{"formula": "Fe₂PbRh₈Sn₃Zn₂", "sg": "I4/mmm, #139", "xc": "MACE-MPA-0 (machine-learned potential)", "shear modulus (Hill average) [GPa]": 41.99, "Young's modulus (Hill average) [GPa]": 116.3, "highest zone-centre vibration of the computed cell [cm⁻¹]": 204.7, "energy of mixing from FeRh4ZnPb2 and FeRh4ZnSn2 in the P4/mmm structure [meV/atom]": 4.822, "Poisson's ratio (Hill average)": 0.385, "longitudinal speed of sound in a polycrystal [km/s]": 4.546}
{"formula": "FeLiO₆Sn₂", "sg": "R3, #146", "xc": "SevenNet-0 (machine-learned potential)", "shear modulus (Hill average) [GPa]": 62.53, "Young's modulus (Hill average) [GPa]": 160.6, "elastic constant C11 [GPa]": 215.2, "elastic constant C12 [GPa]": 90.92, "elastic constant C13 [GPa]": 79.39, "elastic constant C33 [GPa]": 190.9}
{"formula": "VRuGa", "sg": "I4mm", "xc": "PET-OMat-S (machine-learned potential)", "shear modulus (Hill average) [GPa]": 80.82, "Young's modulus (Hill average) [GPa]": 212.0, "elastic constant C11 [GPa]": 270.4, "elastic constant C12 [GPa]": 173.6, "elastic constant C13 [GPa]": 144.5, "elastic constant C33 [GPa]": 232.2}
{"formula": "Cd₃GaInO₆", "sg": "R3m, #160", "xc": "MACE-MPA-0+D3(BJ) (machine-learned potential)", "shear modulus (Hill average) [GPa]": 26.14, "Young's modulus (Hill average) [GPa]": 73.22, "elastic constant C11 [GPa]": 154.4, "elastic constant C12 [GPa]": 98.15, "elastic constant C13 [GPa]": 98.28, "elastic constant C33 [GPa]": 215.9}
{"formula": "AgCuNi₂Ti₈", "sg": "I4/mmm, #139", "xc": "EAM (force field)", "shear modulus (Hill average) [GPa]": 31.21, "Young's modulus (Hill average) [GPa]": 85.14, "highest zone-centre vibration of the computed cell [cm⁻¹]": 293.1, "energy of mixing from Ti4NiCu and Ti4NiAg in the P4/mmm structure [meV/atom]": 20.55, "Poisson's ratio (Hill average)": 0.364, "longitudinal speed of sound in a polycrystal [km/s]": 5.041}
{"formula": "AgAl₄Au₂Pt", "sg": "P2₁, #4", "xc": "PET-OMat-S (machine-learned potential)", "shear modulus (Hill average) [GPa]": 35.28, "Young's modulus (Hill average) [GPa]": 95.17, "highest zone-centre vibration of the computed cell [cm⁻¹]": 332.0, "Poisson's ratio (Hill average)": 0.349, "longitudinal speed of sound in a polycrystal [km/s]": 3.950, "transverse speed of sound in a polycrystal [km/s]": 1.903}
{"formula": "CaIMgSb", "sg": "R-3m, #166", "xc": "MACE-MPA-0+D3(BJ) (machine-learned potential)", "shear modulus (Hill average) [GPa]": 10.83, "Young's modulus (Hill average) [GPa]": 27.60, "elastic constant C11 [GPa]": 54.70, "elastic constant C12 [GPa]": 22.26, "elastic constant C13 [GPa]": 8.43, "elastic constant C33 [GPa]": 21.68}
{"formula": "Ca4MoW2SeO16", "sg": "P2", "xc": "PET-OMat-S (machine-learned potential)", "shear modulus (Hill average) [GPa]": 29.93, "Young's modulus (Hill average) [GPa]": 79.19, "highest zone-centre vibration of the computed cell [cm⁻¹]": 868.6, "energy of mixing from Ca2MoWO8 and Ca2WSeO8 in the P2/c structure [meV/atom]": -1.158, "Poisson's ratio (Hill average)": 0.323, "longitudinal speed of sound in a polycrystal [km/s]": 4.807}
{"formula": "LuS₄Te₂Y₃", "sg": "C2, #5", "xc": "PBEsol", "remark": "doubtful: it relaxed to a cell whose proportions differ from the given one's by over 8%", "shear modulus (Hill average) [GPa]": 24.31, "Young's modulus (Hill average) [GPa]": 62.70, "highest zone-centre vibration of the computed cell [cm⁻¹]": 321.1, "energy of mixing from Lu2S2Te and Y2S2Te in the Immm structure [meV/atom]": 1.064, "Poisson's ratio (Hill average)": 0.290, "longitudinal speed of sound in a polycrystal [km/s]": 4.144}
{"formula": "Co₆Ge₄SiSn", "sg": "P6/mmm, #191", "xc": "PET-OMat-S (machine-learned potential)", "shear modulus (Hill average) [GPa]": 91.35, "Young's modulus (Hill average) [GPa]": 230.4, "elastic constant C11 [GPa]": 292.0, "elastic constant C12 [GPa]": 95.97, "elastic constant C13 [GPa]": 96.23, "elastic constant C33 [GPa]": 284.4}
{"formula": "antimony selenide bromide", "sg": "P3m1, #156", "xc": "HSE06+D3", "shear modulus (Hill average) [GPa]": 10.74, "Young's modulus (Hill average) [GPa]": 27.26, "elastic constant C11 [GPa]": 60.76, "elastic constant C12 [GPa]": 20.03, "elastic constant C13 [GPa]": 7.48, "elastic constant C33 [GPa]": 18.75}
{"formula": "CdCs₂GeOS₃", "sg": "P1, #1", "xc": "MACE-MPA-0 (machine-learned potential)", "shear modulus (Hill average) [GPa]": 8.12, "Young's modulus (Hill average) [GPa]": 21.88, "highest zone-centre vibration of the computed cell [cm⁻¹]": 653.1, "Poisson's ratio (Hill average)": 0.347, "longitudinal speed of sound in a polycrystal [km/s]": 2.969, "transverse speed of sound in a polycrystal [km/s]": 1.437}
{"formula": "Ta₃VW₂", "sg": "P4/mmm, #123", "xc": "PET-OMat-S (machine-learned potential)", "shear modulus (Hill average) [GPa]": 49.73, "Young's modulus (Hill average) [GPa]": 138.4, "elastic constant C11 [GPa]": 298.0, "elastic constant C12 [GPa]": 167.4, "elastic constant C13 [GPa]": 170.8, "elastic constant C33 [GPa]": 298.7}
{"formula": "BaGe₄Sb₄Sr", "sg": "P2/m, #10", "xc": "N12", "shear modulus (Hill average) [GPa]": 25.46, "Young's modulus (Hill average) [GPa]": 62.62, "highest zone-centre vibration of the computed cell [cm⁻¹]": 172.4, "Poisson's ratio (Hill average)": 0.230, "longitudinal speed of sound in a polycrystal [km/s]": 3.508, "transverse speed of sound in a polycrystal [km/s]": 2.078}
{"formula": "GaIn₅S₃Se₃", "sg": "P3m1, #156", "xc": "rVV10", "shear modulus (Hill average) [GPa]": 15.56, "Young's modulus (Hill average) [GPa]": 39.85, "elastic constant C11 [GPa]": 69.71, "elastic constant C12 [GPa]": 22.88, "elastic constant C13 [GPa]": 15.37}
{"formula": "SnGe7Si4", "sg": "Pm", "xc": "PET-OMAD-S (machine-learned potential)", "shear modulus (Hill average) [GPa]": 38.69, "Young's modulus (Hill average) [GPa]": 97.64, "Poisson's ratio (Hill average)": 0.262, "Vickers hardness (empirical estimate) [GPa]": 5.843}
{"formula": "GaAlB2N4", "sg": "P3m1", "xc": "PBEsol", "shear modulus (Hill average) [GPa]": 141.3, "Young's modulus (Hill average) [GPa]": 357.1, "elastic constant C11 [GPa]": 427.6, "elastic constant C12 [GPa]": 170.9}
{"formula": "Br₂I₂K₂Te", "sg": "Fmmm, #69", "xc": "PBEsol+D3", "shear modulus (Hill average) [GPa]": 6.61, "Young's modulus (Hill average) [GPa]": 17.12, "highest zone-centre vibration of the computed cell [cm⁻¹]": 173.8, "energy of mixing from K2TeI4 and K2TeBr4 in the I4/mmm structure [meV/atom]": -13.77, "Poisson's ratio (Hill average)": 0.296, "longitudinal speed of sound in a polycrystal [km/s]": 2.392}
{"formula": "AlCs₂H₅", "sg": "P4/mmm, #123", "xc": "HSE06", "shear modulus (Hill average) [GPa]": 14.36, "Young's modulus (Hill average) [GPa]": 34.26, "elastic constant C11 [GPa]": 40.54, "elastic constant C12 [GPa]": 0.32, "elastic constant C13 [GPa]": 10.22, "elastic constant C33 [GPa]": 47.85}
{"formula": "OsRuFe2P4", "sg": "Pm", "xc": "SevenNet-0 (machine-learned potential)", "remark": "doubtful: it relaxed to a cell whose proportions differ from the given one's by over 8%", "shear modulus (Hill average) [GPa]": 60.70, "Young's modulus (Hill average) [GPa]": 165.6, "highest zone-centre vibration of the computed cell [cm⁻¹]": 382.2, "energy of mixing from RuFeP2 and OsFeP2 in the Pmc21 structure [meV/atom]": 0.174, "Poisson's ratio (Hill average)": 0.364, "longitudinal speed of sound in a polycrystal [km/s]": 5.703}
{"formula": "NaLa2TlSe4", "sg": "P2/m", "xc": "WC", "shear modulus (Hill average) [GPa]": 21.51, "Young's modulus (Hill average) [GPa]": 54.73, "Poisson's ratio (Hill average)": 0.272, "longitudinal speed of sound in a polycrystal [km/s]": 3.478, "transverse speed of sound in a polycrystal [km/s]": 1.946, "elastic Debye temperature [K]": 207.6}
{"formula": "manganese(II) fluorosulfate", "sg": "P-3, #147", "xc": "rVV10", "shear modulus (Hill average) [GPa]": 12.97, "Young's modulus (Hill average) [GPa]": 32.16, "elastic constant C11 [GPa]": 43.58, "elastic constant C12 [GPa]": 5.85, "elastic constant C13 [GPa]": 15.49, "elastic constant C33 [GPa]": 26.15}
{"formula": "BaO₆PtRu", "sg": "P312, #149", "xc": "MACE-MPA-0 (machine-learned potential)", "shear modulus (Hill average) [GPa]": 30.48, "Young's modulus (Hill average) [GPa]": 81.72, "elastic constant C11 [GPa]": 160.3, "elastic constant C12 [GPa]": 88.72, "elastic constant C13 [GPa]": 50.80, "elastic constant C33 [GPa]": 103.5}
{"formula": "As₂Ba₃Bi", "sg": "P-62m, #189", "xc": "r2SCAN", "shear modulus (Hill average) [GPa]": 15.19, "Young's modulus (Hill average) [GPa]": 39.43, "elastic constant C11 [GPa]": 53.61, "elastic constant C12 [GPa]": 28.03, "elastic constant C13 [GPa]": 19.20, "elastic constant C33 [GPa]": 53.29}
{"formula": "Pd4NiPt4", "sg": "I4/mmm", "xc": "EAM (force field)", "shear modulus (Hill average) [GPa]": 68.00, "Young's modulus (Hill average) [GPa]": 187.8, "elastic constant C11 [GPa]": 366.7, "elastic constant C12 [GPa]": 186.3, "elastic constant C13 [GPa]": 235.1, "elastic constant C33 [GPa]": 324.3}
{"formula": "chalcopyrite As₂BeSi", "sg": "I-42d, #122", "xc": "r2SCAN", "shear modulus (Hill average) [GPa]": 63.95, "Young's modulus (Hill average) [GPa]": 152.9, "elastic constant C11 [GPa]": 146.8, "elastic constant C12 [GPa]": 51.56, "elastic constant C13 [GPa]": 52.11, "elastic constant C33 [GPa]": 149.3}
{"formula": "Y4Ni8AlGaGe6", "sg": "I-42m", "xc": "PET-OMat-S (machine-learned potential)", "shear modulus (Hill average) [GPa]": 45.88, "Young's modulus (Hill average) [GPa]": 122.2, "highest zone-centre vibration of the computed cell [cm⁻¹]": 320.5, "energy of mixing from Y2Ni4GaGe3 and Y2Ni4AlGe3 in the P-4m2 structure [meV/atom]": -0.337, "Poisson's ratio (Hill average)": 0.332, "longitudinal speed of sound in a polycrystal [km/s]": 5.089}
{"formula": "Ti2Ta5", "sg": "I4/mmm", "xc": "EAM (force field)", "shear modulus (Hill average) [GPa]": 58.16, "Young's modulus (Hill average) [GPa]": 155.4, "elastic constant C11 [GPa]": 210.5, "elastic constant C12 [GPa]": 137.0, "elastic constant C13 [GPa]": 133.6, "elastic constant C33 [GPa]": 194.2}
{"formula": "B₃GaMo₃", "sg": "Imm2, #44", "xc": "SevenNet-0 (machine-learned potential)", "shear modulus (Hill average) [GPa]": 52.86, "Young's modulus (Hill average) [GPa]": 146.8, "highest zone-centre vibration of the computed cell [cm⁻¹]": 685.3, "Poisson's ratio (Hill average)": 0.388, "longitudinal speed of sound in a polycrystal [km/s]": 6.016, "transverse speed of sound in a polycrystal [km/s]": 2.573}
{"formula": "LaScRhSi2", "sg": "I-4m2", "xc": "MACE-MPA-0 (machine-learned potential)", "shear modulus (Hill average) [GPa]": 48.96, "Young's modulus (Hill average) [GPa]": 127.4, "elastic constant C11 [GPa]": 150.8, "elastic constant C12 [GPa]": 84.71, "elastic constant C13 [GPa]": 80.80, "elastic constant C33 [GPa]": 168.6}
{"formula": "LaAg5F8", "sg": "I-4m2", "xc": "PBEsol", "shear modulus (Hill average) [GPa]": 9.81, "Young's modulus (Hill average) [GPa]": 28.16, "elastic constant C11 [GPa]": 77.15, "elastic constant C12 [GPa]": 58.42}
{"formula": "ScZr5Zn4", "sg": "P4/mmm", "xc": "PET-MAD-S 1.6 (machine-learned potential)", "remark": "doubtful: it relaxed to a cell whose proportions differ from the given one's by over 8%", "shear modulus (Hill average) [GPa]": 26.60, "Young's modulus (Hill average) [GPa]": 72.85, "elastic constant C11 [GPa]": 117.6, "elastic constant C12 [GPa]": 73.76, "elastic constant C13 [GPa]": 86.84, "elastic constant C33 [GPa]": 105.6}